| Crystal | Symmetry | Theory | r2SCAN band gap without spin-orbit coupling [eV] | measured |
|---|---|---|---|---|
| CuNb13O33 | C2/m | r2SCAN meta-GGA | 1.04 | - |
| C₅H₄N₂O₅Pb | P2₁/c | r2SCAN meta-GGA | 3.05 | - |
| Pb2In(PO4)(P2O7) | P21/c | r2SCAN meta-GGA | 4.84 | - |
| C14H14Cl4O | P-1 | r2SCAN meta-GGA | 3.73 | - |
| InGeBr₃ | Cmcm | r2SCAN meta-GGA | 2.00 | - |
| PbLu₂Se₄ | Pnma | r2SCAN meta-GGA | 1.97 | - |
| GaAl₂Te₃ | C2/m | r2SCAN meta-GGA | 1.66 | - |
| C6H11O5N | P1 | r2SCAN meta-GGA | 5.32 | - |
| Ag₂Cr₂O₇ | P1̄ | r2SCAN meta-GGA | 1.46 | - |
| Na6ZnBr6Cl2 | Fm-3m | r2SCAN meta-GGA | 4.06 | - |
| BaSb₂Te₄ | Cmcm | r2SCAN meta-GGA | 0.27 | - |
| RbLi₂InBr₆ | R3̄ | r2SCAN meta-GGA | 3.53 | - |
| HfS₂ | P2₁/m | r2SCAN meta-GGA | 1.46 | HfS2 (P-3m1): band gap = 1.9 eV |
| Na₂CaHfO₄ | P2/m | r2SCAN meta-GGA | 4.27 | - |
| Li₃AlH₆ | R3̄ | r2SCAN meta-GGA | 4.22 | - |
| AgInTeS₄ | Imma | r2SCAN meta-GGA | 0.86 | - |
| C₂₀H₁₂N₂O₂ | P1̄ | r2SCAN meta-GGA | 1.47 | - |
| RbNaS | P4/nmm | r2SCAN meta-GGA | 3.05 | - |
| C₁₀H₈F₆N₈O | Cc | r2SCAN meta-GGA | 3.15 | - |
| MgAlF5·2H2O | Imma | r2SCAN meta-GGA | 6.89 | - |
| CsZn₄SbO₇ | P6₃mc | r2SCAN meta-GGA | 1.58 | - |
| KSnF₅ | C2/c | r2SCAN meta-GGA | 5.77 | - |
| Li₃AlSiO₅ | Pna2₁ | r2SCAN meta-GGA | 5.70 | - |
| LaAl3(BO3)4 | R32 | r2SCAN meta-GGA | 5.41 | - |
| AgPtAuF₆ | P3̄1c | r2SCAN meta-GGA | 1.27 | - |
| Mg₂ZnCrN₄ | I4̄2m | r2SCAN meta-GGA | 1.07 | - |
| CsTa(PO₄)₂ | C2/m | r2SCAN meta-GGA | 3.98 | - |
| RbAgCdSe₂ | Cmme | r2SCAN meta-GGA | 1.87 | - |
| AlSiTe | R-3m | r2SCAN meta-GGA | 1.18 | - |
| Ba₄GeI₄ | C2/m | r2SCAN meta-GGA | 0.51 | - |
| CdBr₂·2H₂O | C2/m | r2SCAN meta-GGA | 3.68 | - |
| RbSbSeS | P-1 | r2SCAN meta-GGA | 1.80 | - |